DFT results

| crystal | case | theory | remark | relative enthalpy at 298 K (vs. separated reactants) [kJ/mol] |
|---|---|---|---|---|
| pre-reactive complex for the protonolysis reaction CuI + H2O2 → Cu(OOH) + HI in the gas phase | singlet | ωB97M-V//ωB97X-D3(BJ) | not checked against measurements | -83.6 |
| the reactant complex of the gas-phase protolysis RuClF(CO)3 + HF → RuF2(CO)3 + HCl | singlet | r²SCAN-D4//ωB97X-D3(BJ) | not checked against measurements | -89.6 |
| product complex for the gas-phase silylation reaction RuF5 + Si2Cl6 → Ru(SiCl3)F4 + SiCl3F | quartet | r²SCAN-D4//ωB97X-D3(BJ) | not checked against measurements | -277.6 |
| product complex of the gas-phase protolysis Ti(N(CH3)2)2Cl2 + CH3OH → Ti(N(CH3)2)(CH3O)Cl2 + HN(CH3)2 | singlet | PW6B95-D3(BJ)//ωB97X-D3(BJ) | not checked against measurements | -112.0 |
| reactant complex of the gas-phase ligand exchange PtH(CH3)(cod) + AlH3 → PtH2(cod) + AlH2(CH3) | singlet; cod: 1,5-cyclooctadiene | PW6B95-D3(BJ)//ωB97X-D3(BJ) | not checked against measurements | -107.1 |
| prereaction complex for Al(CH3)3(g) + HOSiH2OSiH2OH(g) → Al(OSiH2OSiH2OH)(CH3)2(g) + CH4(g) | singlet; path: direct proton transfer from the second OH; second reactant: a molecular model of a pair of neighbouring silanols; surface modeled: silica | PW6B95-D3(BJ)//ωB97X-D3(BJ) | not checked against measurements | -77.4 |
| product complex of the gas-phase abstraction TiCpCl3 + GeH3 → TiCpCl2 + GeH3Cl | doublet | ωB97M-V//ωB97X-D3(BJ) | not checked against measurements | -122.5 |
| intermediate complex in the ligand exchange SnCl2 + Al(C2H5)3 → Sn(C2H5)Cl + Al(C2H5)2Cl in the gas phase | singlet, with both the old and the new bonds | r²SCAN-D4//ωB97X-D3(BJ) | not checked against measurements | -96.6 |
| the product complex of the gas-phase ligand exchange Mo(C2H5)Cl3 + Zn(C2H5)2 → Mo(C2H5)2Cl2 + Zn(C2H5)Cl | triplet | ωB97M-V//ωB97X-D3(BJ) | not checked against measurements | -133.8 |
| intermediate of the gas-phase ligand exchange PtH2(CH3)Cp + AlH3 → PtH3Cp + AlH2(CH3) | singlet, with both the old and the new bonds | r²SCAN-D4//ωB97X-D3(BJ) | not checked against measurements | -47.8 |
| product complex of the gas-phase reaction Hf(N(CH3)2)3Cp + HOSiH2OSiH2OH → Hf(OSiH2OSiH2OH)(N(CH3)2)2Cp + HN(CH3)2 | singlet; path: direct proton transfer from the second OH; second reactant: a molecular model of a pair of neighbouring silanols; surface modeled: silica | ωB97M-V//ωB97X-D3(BJ) | not checked against measurements | -183.7 |
| reactant complex of the gas-phase ligand exchange AlH(CH3)2 + Si(CH3)3(N(CH3)2) → AlH(N(CH3)2)(CH3) + Si(CH3)4 | singlet | ωB97M-V//ωB97X-D3(BJ) | not checked against measurements | -110.8 |
| pre-reactive complex for the protonolysis reaction Al(CH3O)(CH3)Cl + CH3OH → Al(CH3O)2Cl + CH4 in the gas phase | singlet | PBE0-D3(BJ)//ωB97X-D3(BJ) | not checked against measurements | -93.5 |
| the reactant complex of the gas-phase protolysis Ti(CH3)Cl3 + H2O2 → Ti(CH3)(OOH)Cl2 + HCl | singlet | PBE0-D3(BJ)//ωB97X-D3(BJ) | not checked against measurements | -36.3 |
| product complex for the gas-phase protonolysis reaction Pt(CH3O)2F4 + CH3OH → Pt(CH3O)3F3 + HF | triplet | PW6B95-D3(BJ)//ωB97X-D3(BJ) | not checked against measurements; strong spin-orbit coupling is left out | -66.3 |
| reactant complex of the gas-phase reaction Mo(MeCp)(CO)(NO) + Si(NH2)(OSiH3)3 → MoH(NHSi(OSiH3)3)(MeCp)(CO)(NO) | singlet; second reactant: a molecular model of an amino group on oxide; surface modeled: silicon oxynitride | ωB97M-V//ωB97X-D3(BJ) | not checked against measurements | -168.1 |
| product complex of the gas-phase ligand exchange AlH(C2H5)2 + AlH3 → AlH2(C2H5) + AlH2(C2H5) | singlet | r²SCAN-D4//ωB97X-D3(BJ) | not checked against measurements | -158.6 |
| intermediate of the gas-phase oxidative addition MoHCp(CO)2 + CH4 → MoH2(CH3)Cp(CO)2 | singlet, with both the old and the new bonds, off the path | PBE0-D3(BJ)//ωB97X-D3(BJ) | not checked against measurements | -44.9 |
| the reactant complex of the gas-phase ligand exchange MoO2F2 + SiH(CH3)3 → MoH(O)2F + SiF(CH3)3 | singlet | PBE0-D3(BJ)//ωB97X-D3(BJ) | not checked against measurements | -20.4 |
| gas-phase Zr(CH3)2Cl2···Al(CH3)3 adduct formed prior to ligand exchange to Zr(CH3)3Cl and Al(CH3)2Cl | singlet | PW6B95-D3(BJ)//ωB97X-D3(BJ) | not checked against measurements | -87.3 |
| the product complex of the gas-phase protolysis Nb(N(CH3)2)5 + HCOOH → Nb(N(CH3)2)4(HCOO) + HN(CH3)2 | singlet | PBE0-D3(BJ)//ωB97X-D3(BJ) | not checked against measurements | -122.4 |
| the product complex of the gas-phase reaction CoCp2 + Si(NH2)4 → Co(NH2)Cp + Si(NH2)3(cyclo[CHCHCHCHCH]) | doublet; second reactant: a molecular model of an amino group; surface modeled: silicon nitride | PBE0-D3(BJ)//ωB97X-D3(BJ) | not checked against measurements | 85.0 |
| product complex for the gas-phase protonolysis reaction RuCl2(CO)3 + HI → RuClI(CO)3 + HCl | singlet | r²SCAN-D4//ωB97X-D3(BJ) | not checked against measurements | -92.7 |
| product complex for the gas-phase protonolysis reaction Rh(CH2CHCH2)(CO)2 + CH3SH → Rh(CH3S)(CO)2 + CH3CHCH2 | singlet | ωB97M-V//ωB97X-D3(BJ) | not checked against measurements | -54.2 |
| product complex for the gas-phase protonolysis reaction Rh(CH2CHCH2)3 + HBr → Rh(CH2CHCH2)2Br + CH3CHCH2 | singlet | PBE0-D3(BJ)//ωB97X-D3(BJ) | not checked against measurements | -123.1 |
| pre-reaction complex for the gas-phase abstraction reaction IrH(PF3)4 + NH2 → Ir(PF3)4 + NH3 | doublet | PW6B95-D3(BJ)//ωB97X-D3(BJ) | not checked against measurements; strong spin-orbit coupling is left out | -8.3 |